First-principles data

| Crystal | Symmetry | System | Theory | Result |
|---|---|---|---|---|
| SrVHO2 | P4/mmm | - | r²SCAN | rms displacement along one axis at 298 K (Sr) 0.076 Å; rms displacement along one axis at 298 K (V) 0.057 Å; rms displacement along one axis at 298 K (O) 0.078 Å; rms displacement along one axis at 298 K (H) 0.148 Å |
| Bi2Se2S | R3m | electrons | HSE06 with spin–orbit coupling | Seebeck coefficient at 600 K (doping 1e+18 per cm³) -320 μV/K; Seebeck coefficient at 600 K (doping 1e+19 per cm³) -206 μV/K; Seebeck coefficient at 600 K (doping 1e+20 per cm³) -83 μV/K |